Computed values

DFT (PBEsol) predicts that Li₂PdH₄ (I4/mmm) has a volume of 9 Å³/atom.